| Crystal | Space group | Functional | Result |
|---|---|---|---|
| Ca2Au3Si | Cm, No. 8 | r2SCAN | absorption cross section per unit volume of a small sphere in water from 400 to 700 nm 19 μm²/μm³; absorption cross section per unit volume of a small sphere in water from 700 to 1350 nm 5.7 μm²/μm³ |
| C6H8F5NS | P-1, No. 2 | r2SCAN+rVV10 | mean Bader effective charge Q_B of C 0.17 e; mean Bader effective charge Q_B of H 0.16 e; mean Bader effective charge Q_B of N -1.38 e; mean Bader effective charge Q_B of S 2.44 e; mean Bader effective charge Q_B of F -0.67 e |
| RbC3O3N7 | Pca21 | r2SCAN | modulus of rigidity (G) 7.0 GPa; Young's modulus (Y) 18.4 GPa; Poisson's coefficient ν 0.31; volumetric mass density 2.33 g cm⁻³; hydrostatic bulk modulus 16.0 GPa; A_U 0.22 |
| Ca2IrO4 | P-62m, No. 189 | r2SCAN | net magnetization 0.046 T; spin polarization at E_F -41 % |
| Rb2TiCl4 | I4/mmm, No. 139 | r2SCAN+U+rVV10 shifted to the HSE06 gap | theoretical absorption onset relative to the band gap 1.09 eV; lowest photon energy with direct absorption coefficient α_dir ≥ 10 μm⁻¹ 4.61 eV; α at 589 nm (direct transitions only) 0.00 per μm; ideal solar cell efficiency for a 0.5 μm thick absorber with direct absorption only 1.2 % |
| ZnCo3(P2O7)2 | P21/c, No. 14 | r2SCAN+U | DOS effective mass m_d* of the conduction band 25 m₀; 300 K effective density of conduction-band states N_C 3.2e+21 per cm³; separation between the lowest conduction band and the next one of the same spin 0.40 eV; valence-band density-of-states effective mass 18 m₀; effective density of states in the valence band at 300 K 2e+21 per cm³; separation of the two highest valence bands in the VBM spin channel 0.10 eV |
| Ge2TeI2 | R-3m | r2SCAN+rVV10 | theoretical lowest direct energy gap with spin–orbit effects 1.07 eV |
| La6SnBi | P4/mmm, No. 123 | r2SCAN | mean Bader effective charge Q_B of La 0.59 e; mean Bader effective charge Q_B of Sn -1.87 e; mean Bader effective charge Q_B of Bi -1.69 e |
| Nb3MnRu4 | Pmmm, No. 47 | r2SCAN | average volume per atom 15.3 Å³ per atom |
| Ca3Ni2Si3 | Cmcm, No. 63 | r2SCAN | density of electronic states at ε_F 0.58 per eV per atom |
| La4CNCl2 | P2/m | r2SCAN | carbon electric field gradient (V_zz) 0.58 ×10²¹ V/m²; asymmetry parameter of the electric field gradient at C 0.10; nitrogen electric field gradient (V_zz) 0.58 ×10²¹ V/m²; asymmetry parameter of the electric field gradient at N 0.58; abs(C_Q) for N 0.286 MHz; maximum nitrogen nuclear quadrupole resonance (NQR) frequency 0.256 MHz |
| Cu4CoGe2S7 | C2, No. 5 | r2SCAN | theoretical band-gap energy 0.65 eV |
| Y3PtCu3 | Imm2, No. 44 | r2SCAN | mean Bader effective charge Q_B of Y 1.62 e; mean Bader effective charge Q_B of Pt -1.68 e; mean Bader effective charge Q_B of Cu -1.06 e |
| FeRh7 | Fm-3m | r2SCAN | Fermi-level DOS projected onto Fe 3d orbitals (per eV per Fe atom) 0.42; Fermi-level DOS projected onto Rh 4d orbitals (per eV per Rh atom) 0.89 |
| NH4In(C2O4)2·2H2O | P6222 | r2SCAN+rVV10 | mean Bader effective charge Q_B of N -1.19 e; mean Bader effective charge Q_B of H 0.57 e; mean Bader effective charge Q_B of In 2.08 e; mean Bader effective charge Q_B of C 1.75 e; mean Bader effective charge Q_B of O -1.24 e |
| Hf4GaSb | P4/mcc, No. 124 | r2SCAN | Fermi-level DOS projected onto Hf 5d orbitals (per eV per Hf atom) 0.49; Fermi-level DOS projected onto Ga 4s orbitals (per eV per Ga atom) 0.007; Fermi-level DOS projected onto Ga 4p orbitals (per eV per Ga atom) 0.15; Fermi-level DOS projected onto Sb 5s orbitals (per eV per Sb atom) 0.010; Fermi-level DOS projected onto Sb 5p orbitals (per eV per Sb atom) 0.061 |